Calculated properties

- SrZnSn(PO4)2 (P-1), Al on Zn's site: r2SCAN with HSE06 band edges number of unpaired electrons in the +1 charge state 0.00, number of unpaired electrons in the 0 charge state 1, number of unpaired electrons in the -1 charge state 0.00
- Lu₂WO₆ (P2/c), Zr incorporated on the Lu sublattice, Wyckoff position 4g (0.3, 0.32, 0.92): r2SCAN with HSE06 band edges (remark: further charges may be stable) (+1/0) donor level above the valence band 3.74 eV, (+1/0) donor level below the conduction band 0.98 eV
- ScPdGe (P6̄2m), neutral Sc vacancy, Sc-rich limit: r2SCAN meta-GGA E_form 3.44 eV
- cubic yttrium sesquioxide, Hf incorporated on the Y sublattice neighboring the Y vacancy: HSE06 hybrid DFT spin magnetic moment in the -2 charge state 0 μ_B
- NiPt₃ (P4/mmm), dilute Y solute: r2SCAN meta-GGA (remark: it replaces Pt; with a chemical potential of -0.03 eV for the replaced atom) solution enthalpy referenced to the pure solute element -2.98 eV
- rock-salt BaTe (Fm-3m), interstitial H, in the growth that favours it most: r2SCAN+rVV10 with HSE06 band edges formation energy with the Fermi level at midgap 1.95 eV
- Sc2Ru5GaSi2 (P4/mbm), dilute As solute: r2SCAN meta-GGA (remark: it replaces Ga) solution energy referenced to the solute chemical potential at saturation 0.91 eV, ΔV -0.5 Å³ per solute atom
- CuCoF₄(110) surface (Cmmm), F-terminated, with Co beneath, from the bulk band edges: HSE06 hybrid DFT IP 8.22 eV
- orthorhombic diantimony triselenide (Pnma), self-trapped electron: r2SCAN+rVV10 (remark: The perfect crystal gains by a distortion that a defect or a carrier set off in another calculation, so it is probably unstable at 0 K, and these numbers are for the undistorted form; no self-trapped carrier was found) polaron self-trapping energy 0.00 eV
- Hf0.875Mo0.125O2 (P21/c), random alloy: r2SCAN meta-GGA mean absolute spin magnetic moment within Mo atomic spheres 1.06 μ_B
- low quartz (silicon(IV) oxide), Zr incorporated on the Si sublattice neighboring H at an interstitial site: PBE0 E_bind (Zr_Si× + Hᵢ• ⇌ (Zr_Si–Hᵢ)•, positive if bound) 0.35 eV, E_bind (Zr_Si× + Hᵢ′ ⇌ (Zr_Si–Hᵢ)′, positive if bound) 0.78 eV
- B82-Zr₂Al(101̄0) surface, terminated by a half layer of Zr, with ZrAl beneath: r2SCAN meta-GGA change in distance of the outermost Zr atoms from the slab midplane on relaxation -0.40 Å
- Hf₅GaSb₃ (P6₃/mcm), Ga and Sb on each other's sites, charge: 0: r2SCAN meta-GGA total energy change on exchanging the positions of two nearby atoms 0.78 eV
- Hf₂TiS₆ (C2/m), Nb incorporated on the Ti sublattice: r2SCAN+rVV10 with HSE06 band edges (+1/0) donor level above the valence band 0.92 eV, (+1/0) donor level below the conduction band 0.39 eV
- lautite (CuAsS) (Pnma): r2SCAN meta-GGA minimum arsenic–sulfur bond distance d_min 2.27 Å, minimum copper–sulfur bond distance d_min 2.27 Å
- LaMnSbO(101) surface (P4/nmm), La-terminated, with MnO beneath: r2SCAN meta-GGA occupied surface-state level above the bulk VBM 0.19 eV, isotropic surface stress f (tensile positive) 0.0 N/m
- Y10Ge3Sb3 (P-62m), (10-11) surface, ending in half a plane of YGe over Y: r2SCAN meta-GGA work function φ 3.11 eV
- Cu3PSe2S2 (Pmn21), (010) surface, ending in Cu2S2 over CuPSe: r2SCAN meta-GGA surface energy σ 0.30 J/m^2
- Mg₂(SeO₃)F₂ (Pnma), F self-interstitial: r2SCAN with HSE06 band edges zero-phonon line for electron capture in charge state 0 4.30 eV, Franck–Condon shift for electron capture at charge 0 1.90 eV, avg. phonon energy (e⁻ capture at q = 0) 73 meV, Huang–Rhys factor (lower bound) for electron capture in the 0 charge state 26.2, classical energy barrier to non-radiative electron capture by the defect in charge state 0 0.76 eV, peak photon energy emitted if electron capture by the 0 charge state is radiative 2.40 eV
- scheelite-type zirconium(IV) silicate, Zr-on-Si antisite, in the growth regime where the defect forms most readily: r2SCAN with HSE06 band edges defect formation energy ΔHD,q (q = +1, EF = EV) 0.24 eV, defect formation energy ΔHD,q (q = 0, EF = EV) 0.95 eV, defect formation energy ΔHD,q (q = -2, EF = EV) 13.36 eV
- wurtzite gallium mononitride, K at an interstitial site: HSE06 hybrid DFT (+1/0) donor level below the conduction band 0.03 eV
- Gd₂Ti₂O₇ (gadolinium titanate) (Cmc2₁), (110) slab, O-terminated, with Ti beneath: r2SCAN meta-GGA change in distance of the outermost O atoms from the slab midplane on relaxation 0.34 Å
- rhombohedral lanthanum aluminium oxide, Mg incorporated on the La sublattice: r2SCAN with HSE06 band edges number of unpaired electrons in the +1 charge state 0.00, number of unpaired electrons in the 0 charge state 1, number of unpaired electrons in the -1 charge state 0.00
- BaYCuTe₂Se (Cmcm), N incorporated on the Se sublattice: DD-RSH-CAM (0/-1) acceptor level above the valence band 0.03 eV, (0/-1) acceptor level below the conduction band 1.47 eV